Calculated properties

We ran r²SCAN+rVV10 shifted to the HSE06 gap on Sr$_{2}$Sb$_{2}$Se$_{5}$ (space group Ima2) and found that its refractive index at long wavelengths is 3.22, its electronic permittivity is 10.4, its refractive index at 589 nm is 3.09, its birefringence at long wavelengths is 0.328, its birefringence at 589 nm is 1.305 and its onset of direct absorption at 1 per μm is 0.88 eV. When Ba$_{2}$PdZn$_{4}$Si$_{3}$ (barium palladium zinc silicide) (space group P$\bar{4}$m2) is calculated with DFT (r2SCAN), the reflectance (450 nm) is 55 %, the reflectance (550 nm) is 54 %, the reflectance (633 nm) is 50 % and the reflectance (650 nm) is 50 %. When Na$_{4}$InNp$_{3}$N$_{8}$ (sodium indium neptunium nitride) (space group C2/m) is calculated with DFT (r2SCAN), the formation energy is -0.86 eV per atom. We ran r²SCAN+rVV10 on CoMn$_{5}$Se$_{12}$ (cobalt manganese selenide) (space group C2/m) and found that its nearest neighbours (Co–Se) is 2.39 Å and its nearest neighbours (Mn–Se) is 2.47 Å. We ran r²SCAN shifted to the HSE06 gap on Ra₂NdCu₂NbO₈ (space group P4/mmm, #123) (remark: 4f levels left out) and found that its computed onset above band gap is 0.50 eV, its onset of direct absorption at 10 per μm is 3.11 eV, its direct absorption at 589 nm is 0.00 per μm and its efficiency of an ideal solar cell 0.5 μm thick by direct absorption is 3.8 %. When SrYAgS3 (space group Pnma) is calculated with DFT (r2SCAN), the nearest neighbours (Ag–S) is 2.52 Å, the nearest neighbours (Y–S) is 2.72 Å and the nearest neighbours (Sr–S) is 3.00 Å. We ran r²SCAN+rVV10 on C$_{13}$H$_{8}$ClNO$_{3}$ (space group P$\bar{1}$) and found that its hole mass (at 9° from a) is 4.9 m_e and its hole mass (at 12° from [1−11]) is 18 m_e. When Na$_{3}$NiCo$_{3}$O$_{8}$ (sodium nickel cobalt oxide) (space group R$\bar{3}$m) is calculated with r²SCAN+U, the electron effective mass is 1.40 electron masses.